formula  space group  functional  lowest optical phonon at the zone centre (negative if imaginary) [cm⁻¹]
monoclinic FSSr  C2/m  r2SCAN meta-GGA  96.60